{"compound": "Pb2CdS2Se", "space_group": "P3m1", "method": "r2SCAN meta-GGA", "energy of formation [eV/atom]": -0.7}
{"compound": "titanium lithium boride (TiLiB)", "space_group": "Cmcm", "method": "r2SCAN meta-GGA", "energy of formation [eV/atom]": -0.4}
{"compound": "MgBeSn2As4", "space_group": "I-4", "method": "SOGGA11", "energy of formation [eV/atom]": -0.3}
{"compound": "ScHf2N", "space_group": "Cmmm", "method": "DFT (PBEsol)", "energy of formation [eV/atom]": -1.0}
{"compound": "La-Zn-Pb compound LaZnPb", "space_group": "P63mc", "method": "DFT (PBEsol)", "energy of formation [eV/atom]": -0.4}
{"compound": "TaNiP", "space_group": "P63/mmc", "method": "HSE06 hybrid DFT", "energy of formation [eV/atom]": -0.8}
{"compound": "Hf4PtPd", "space_group": "P4/mmm", "method": "DFT-LDA", "energy of formation [eV/atom]": -0.7}
{"compound": "tantalum gallium carbide (Ta2GaC)", "space_group": "R3m", "method": "MACE-MPA-0 (machine-learned potential)", "energy of formation [eV/atom]": -0.5}
{"compound": "titanium hafnium carbide (Ti4HfC4)", "space_group": "I4/m", "method": "SCAN", "remark": "doubtful: it includes the strain energy of another functional's geometry", "energy of formation [eV/atom]": -1.0}
{"compound": "In3AlSbN3", "space_group": "Pmm2", "method": "DFT (PBEsol)", "energy of formation [eV/atom]": 0.0}
{"compound": "strontium calcium sulfide (SrCaS2)", "space_group": "R-3m", "method": "revTPSS", "remark": "doubtful: it includes the strain energy of another functional's geometry", "energy of formation [eV/atom]": -2.3}
{"compound": "Ti2V2CN3", "space_group": "Imm2", "method": "HSE06 hybrid DFT", "remark": "doubtful: it includes the strain energy of another functional's geometry", "energy of formation [eV/atom]": -1.3}